r2SCAN-D4//PBE0-D3(BJ) gives the gas-phase reaction GaH2(tBu) → GaH3 + Me2C=CH2 (remark: the same calculation in ωB97M-V missed its lab check) a ΔH‡ (298 K), one step of 115.4 kJ/mol.
ωB97M-V//PBE0-D3(BJ) predicts that the gas-phase reaction ZnMe(iBu) → ZnHMe + Me2C=CH2 (remark: not checked against measurements) has a ΔH‡ (298 K), one step of 177.0 kJ/mol, a ΔG^‡ for one step at 298 K, 1 bar of 180 kJ/mol, a ΔG^‡ for one step at 500 K, 1 bar of 181 kJ/mol and a ΔG^‡ for one step at 700 K, 1 bar of 182 kJ/mol.